Simulation summary

CoSi (cobalt monosilicide) (P6_3/mmc)
functional: RPBE
remark: doubtful: it includes the strain energy of another functional's geometry
total energy with respect to the P213 structure: 649.3 meV atom⁻¹

Sn2Si3CGe4 (R3m), at 4 GPa
functional: DFT-PBEsol
atomic volume: 20.6 Å^3/atom